Calculated properties

S1 Se1 Zn2 in Pmn2₁ | PBEsol+D3(BJ) (remark: doubtful: it includes the strain energy of another functional's geometry) | heat of formation -0.7 eV atom⁻¹